Simulation summary

| compound | symmetry | method | remark | ΔH_mix relative to Sr₃CaO₄ (Cmmm) and Sr₃CaS₄ (Cmmm) [meV atom⁻¹] |
|---|---|---|---|---|
| Sr₃CaSO₃ | #38 | r2SCAN+D3(BJ)-ATM | doubtful: the cell and its end members may not have kept one structure | 124.7 |